DFT results

[DFT (r2SCAN)] UAsP (space group P4/nmm): ρ_calc = 9.22 g/cm^3, formation energy ΔEcp relative to the most competing phases = -36 meV/atom, atomisation energy per atom = 4.87 eV per atom, D(EF) = 0.38 per eV per atom
[hybrid DFT (HSE06)] ScCs₃SiS₅ (space group C2/m): mean atomic volume = 38 Å³/atom
[r2SCAN+U] CoMn2ReO6 (space group P21/c): ΔHf = -1.8 eV per atom
[DFT (PBE)] PbSiO₃ (space group P2₁2₁2₁): theoretical lowest direct bandgap = 3.63 eV
[r2SCAN+rVV10] GeReF8 (space group P4/mmm): ρ_calc = 5.83 g/cm^3, atomisation energy per atom = 4.25 eV per atom
[DFT (r2SCAN)] Cs2AlF5 (space group P4/mmm): net magnetic moment μ = 0.0 μB/atom
[hybrid DFT (HSE06)] Al₂MgO₄ (space group R3m): theoretical bandgap energy = 6.5 eV
[hybrid DFT (HSE06)] TaMnO₄ (space group I4₁md): Heyd–Scuseria–Ernzerhof (HSE06) energy gap Eg = 2.66 eV
[r2SCAN+rVV10] BeCN2 (space group I-4m2): theoretical lowest direct bandgap = 4.52 eV
[DFT (r2SCAN)] Mg₆PbO₈ (space group Cmmm): ρ_calc = 4.99 g/cm^3, formation energy ΔEcp relative to the most competing phases = 113 meV/atom, atomisation energy per atom = 4.85 eV per atom
[hybrid DFT (HSE06)] Nb₃KO₆ (space group P6₃22): theoretical lowest direct bandgap = 0.99 eV
[hybrid DFT (HSE06)] Cu2ZnTiTe4 (space group I-42m): theoretical lowest direct bandgap = 1.31 eV
[DFT (r2SCAN)] TlTaS3 (space group Pna21): ρ_calc = 5.48 g/cm^3, formation energy ΔEcp relative to the most competing phases = 34 meV/atom, atomisation energy per atom = 4.71 eV per atom
[r2SCAN+rVV10] CsLuZn3Se5 (space group R3m): theoretical bandgap energy = 2.1 eV
[hybrid DFT (HSE06)] α-BiB3O6 (space group C2): theoretical lowest direct bandgap = 5.85 eV
[DFT (r2SCAN)] Os₃NiSi₄ (space group R3): ρ_calc = 12.03 g/cm^3, formation energy ΔEcp relative to the most competing phases = 82 meV/atom, atomisation energy per atom = 6.31 eV per atom, D(EF) = 0.57 per eV per atom
[r2SCANh] TaTiO₄ (space group C2/m): ρ_calc = 7.29 g/cm^3, formation energy ΔEcp relative to the most competing phases = 65 meV/atom
[DFT (r2SCAN)] KCuMo2O8 (space group C2/m): ρ_calc = 3.49 g/cm^3, formation energy ΔEcp relative to the most competing phases = 81 meV/atom, atomisation energy per atom = 5.00 eV per atom
[DFT (r2SCAN)] TiCr2H4 (space group I4/mmm): mean atomic volume = 8 Å³/atom
[DFT (r2SCAN)] Fe₄Co₅Ge₃O₁₆ (space group P-4m2) (remark: the magnetic order is undecided): net magnetic moment μ = 1.0 μB/atom
[r2SCAN+U] Mn(HPO3)(HPO4) (space group P1): ρ_calc = 2.93 g/cm^3, formation energy ΔEcp relative to the most competing phases = 249 meV/atom
[DFT (r2SCAN)] Y2Ni2Sn (space group Immm): mean atomic volume = 20 Å³/atom
[hybrid DFT (HSE06)] zircon ThGeO₄: theoretical lowest direct bandgap = 5.94 eV
[the RPA on formation and cohesion (on PBEsol's orbitals)] PbY (space group Cmcm): ΔEf^RPA = -0.64 eV per atom, E_coh (RPA) = 4.06 eV per atom